DFT results

When the splitting of the silicon–nitrogen bond of SiF2-NH in the SiF2NH(SiH2NH)3 ring, a molecular model of silicon nitride, on reaction with HF in water (3 additional explicit water molecules, 1 M etchant, associative pathway, not the lowest path found) is calculated with ωB97M-V/SMD//B3LYP-D4 (remark: this method missed its lab check; ωB97M-V's Si-N barriers are far below those from measured etch rates), the activation free energy at 25 °C (largest rise from the reactants or any earlier minimum) is 39.6 kJ/mol.
When aqueous-phase scission of the silicon–germanium bond in Si(GeH3)(SiH3)(OH)-GeH3 (a molecular model for SiGe) by the OH⁻ ion (3 additional explicit water molecules, 1 M etchant, direct pathway without an adduct, not the lowest path found) is calculated with PBE0-D3(BJ)/SMD//B3LYP-D4 (remark: this method missed its lab check; ωB97M-V's barriers for Ge and SiGe are far above those from measured etch rates), the activation free energy at 25 °C (largest rise from the reactants or any earlier minimum) is 65.7 kJ/mol.
We ran LC-ωPBE-D3(BJ)/SMD//B3LYP-D4 on the HF-mediated cleavage, with HCl, of the Si–O bond in the SiO_xN_y cluster Si(NH2)3–OSiH3 in aqueous solution (reactants plus 3 explicit H2O, preformed etchant complex conc. 1 M, associative mechanism, alt. to lowest path found) (remark: this method missed its lab check) and found that its activation free energy at 25 °C (largest rise from the reactants or any earlier minimum) is 103.3 kJ/mol.
We ran r2SCAN-D4/SMD//B3LYP-D4 on the aqueous cleavage of the Ge-O bond of Ge(GeH3)(OH)2-OGeH3 (a cluster model of germanium's native oxide) by water (3 additional explicit water molecules, pure water, associative pathway, not the lowest one found) (remark: this method missed its lab check) and found that its activation free energy at 25 °C (largest rise from the reactants or any earlier minimum) is 73.5 kJ/mol.